Calculated properties

Zr3SnSe8 [R-3m] by rVV10 -> volume 27.0 Å³ per atom
Sr3Al2As4 [C2/m] by HSE06 -> volume 27.6 Å³ per atom
LuAlTa2O8 [#10] by PBEsol -> volume 11.5 Å³ per atom
ScHfTi2C4 [#10] by MS0 -> volume 11.3 Å³ per atom